{"compound": "CuGaSe₂", "space_group": "Pna2₁", "method": "r2SCAN", "formation energy per atom [eV/atom]": -0.6, "observed": "CuGaSe2 (I-42d): formation enthalpy -316.6 kJ/mol"}